Cs3FeO4 (Pnma)
functional: r2SCAN+U
largest local moment: 2.31 μB
saturation magnetization: 0.00 T
energy advantage of parallel spin alignment over the best alternative arrangement: -1 meV per magnetic atom

VBrF (I41md)
functional: r2SCAN+U
largest local moment: 2.29 μB
saturation magnetization: 0.00 T
energy advantage of parallel spin alignment over the best alternative arrangement: -19 meV per magnetic atom

NaNiSe (#129)
functional: r2SCAN+rVV10
largest local moment: 0.90 μB
saturation magnetization: 0.22 T
magnitude of the spin polarization at the Fermi level: 100 %
energy advantage of parallel spin alignment over the best alternative arrangement: 7 meV per magnetic atom

MnSbO4 (I41md)
functional: PBE
largest local moment: 3.21 μB
saturation magnetization: 0.67 T
magnitude of the spin polarization at the Fermi level: 46 %
energy advantage of parallel spin alignment over the best alternative arrangement: 19 meV per magnetic atom

Ba₂CoOsO₆ (#12)
functional: r2SCAN
remark: the magnetic order is undecided
largest local moment: 2.69 μB
saturation magnetization: 0.00 T

Mn₅PdSn₂ (#123)
functional: r2SCAN
remark: the magnetic order is undecided
largest local moment: 4.06 μB
saturation magnetization: 0.00 T
magnitude of the spin polarization at the Fermi level: 0.0 %
energy advantage of parallel spin alignment over the best alternative arrangement: -99 meV per magnetic atom

Cs₃V₂Br₉ (#194)
functional: r2SCAN+U
remark: the magnetic order is undecided
largest local moment: 1.82 μB
saturation magnetization: 0.10 T
energy advantage of parallel spin alignment over the best alternative arrangement: 0.0 meV per magnetic atom

Cu₆NiS₇ (#156)
functional: r2SCAN
largest local moment: 0.83 μB
energy advantage of parallel spin alignment over the best alternative arrangement: -17 meV per magnetic atom